Calculations on a substitutional S impurity at the O site (S_O) in monoclinic zirconium(IV) oxide (Wyckoff position 4e, coordinated by 3 Zr and 1 O at an average distance of 2.21 Å) with G0W0@r2SCAN + r2SCAN relaxation energies (remark: the host's gap may be too narrow; the carriers probably lie mostly on the host's atoms; not converged with the cell's size; not checked against measurements) yield a transition level above valence band (+2/0) of 2.09 eV.

Calculations on Cr in an interstitial position (Cr_i) in ordered In0.125Al0.875N in Cm (chemically ordered alloy) with r2SCAN with HSE06 band edges (remark: a lower state may be missing; less sure for a partly filled d or f shell; the host's gap may be too narrow) yield a transition level above valence band (+1/0) of 4.11 eV and a transition level below conduction band (+1/0) of 0.42 eV.

With rev-vdW-DF2, we obtain for Cl-for-O substitution in a freestanding monolayer of SnO (remark: the same atoms are lower as another defect; such values missed their lab check) a transition level above valence band (+1/0) of 1.71 eV, a transition level below conduction band (+1/0) of 1.34 eV, a transition level relative to the vacuum level (+1/0) of -3.88 eV, a transition level above valence band (0/-1) of 2.30 eV, a transition level below conduction band (0/-1) of 0.74 eV and a transition level relative to the vacuum level (0/-1) of -3.28 eV.

With r2SCAN with HSE06 band edges, we obtain for vanadium (V, which isn't a vacancy) on Zn's site in wurtzite ZnO in P63mc (remark: less sure for a partly filled d or f shell; an unsure finite-size correction; the host's gap may be too narrow; this method missed its lab check) a transition level above valence band (+3/+2) of 1.01 eV and a transition level below conduction band (+3/+2) of 1.54 eV.